DFT results

Q: What does AM05 give for MgRbAsCl6 (P312) (remark: doubtful: it includes the strain energy of another functional's geometry)?
A: The E_f is -1.35 eV/atom.

Q: What does DFT (LDA) give for Al2Sc3N5 (Immm)?
A: The E_f is -2.00 eV/atom.